With HSE12s, we obtain for tetragonal Mg<sub>2</sub>Y<sub>3</sub> (space group P4/mmm) a near-Fermi-level density of states (DOS, window half-width ≈ 0.2 eV) of 0.949 states/eV per atom.

With DFT (r2SCAN), we obtain for tetragonal Nb<sub>4</sub>Pb<sub>3</sub> (space group I4/mmm) a near-Fermi-level density of states (DOS, window half-width ≈ 0.2 eV) of 0.657 states/eV per atom.

Calculations on CsHgGaF6 (space group P312) (+4.5% shear strain between [11-20] and [1-100]) with hybrid DFT (HSE06) yield an average nearest-neighbor distance ⟨d<sub>NN</sub>⟩ of 2.074 angstrom, a shortest Cs–neighbor distance in the first coordination shell of 2.983 angstrom and a first-shell Cs bond distance (max.) of 3.063 angstrom.

With DFT (r2SCAN), we obtain for orthorhombic LaFeO<sub>3</sub> (space group Imma) a near-Fermi-level density of states (DOS, window half-width ≈ 0.2 eV) of 0.170 states/eV per atom, a near-E<sub>F</sub> spin polarization of -21.62 %, a maximum site-projected spin moment of 4.034 Bohr magnetons and a ΔE relative to P4/mbm of -26.78 meV/atom. In experiments on LaFeO3 (Pnma), the ordered moment is 4.6 μB (for Fe).

With DFT (LDA), we obtain for orthorhombic B<sub>4</sub>NP<sub>2</sub>As (space group Pmm2) (at a pressure of 1 GPa) a computed VBM–CBM gap of 0.00 eV.

With DFT-PBEsol, we obtain for orthorhombic CoAu<sub>5</sub> (space group Cmmm) (constrained to the CoPt<sub>5</sub> lattice) an average nearest-neighbor distance ⟨d<sub>NN</sub>⟩ of 2.690 angstrom and a ⟨d<sub>NN</sub>⟩ (Au site, 12-fold coordination) of 2.735 angstrom.

With optB88-vdW, we obtain for ReSTe (space group P63mc) a near-Fermi-level density of states (DOS, window half-width ≈ 0.2 eV) of 0.877 states/eV per atom, a G<sub>VRH</sub> of 22.33 GPa, a VRH Young's modulus of 57.96 GPa, an elastic stiffness constant C<sub>11</sub> of 107.1 GPa, an elastic stiffness constant C<sub>12</sub> of 33.25 GPa and an elastic stiffness constant C<sub>13</sub> of 28.05 GPa.

Calculations on orthorhombic YAl<sub>2</sub>GaN<sub>4</sub> (space group Cmmm) with DFT-PBEsol yield a formation energy from the elements of -0.98 eV/atom.